Simulation summary

We ran ωB97M-V//r2SCAN+rVV10 on CF4 adsorbed on Cl-terminated Si(100)-(2×1) with one Cl per dimer atom (molecular adsorption, coverage 0.85 nm⁻²) (remark: not checked against measurements) and found that its adsorption energy (negative if bound) is -0.14 eV.
We ran HSE06-D3//r2SCAN+rVV10 on SiCl4 on α-cristobalite SiO2 (101) with 4.9 OCH3 per square nanometre (molecular adsorption, coverage 0.61 nm⁻²) (remark: not checked against measurements; distant slab atoms move, so it may depend on the cell's size; at best metastable, as a reacted form is lower in r2SCAN+rVV10) and found that its adsorption energy (negative if bound) is -0.43 eV.
When BMe3 adsorbed on bare α-Al2O3(0001) (coverage 0.73 per nm², intact) is calculated with rev-vdW-DF2//r2SCAN+rVV10 (remark: not checked against measurements), the adsorption energy (negative if bound) is -0.78 eV.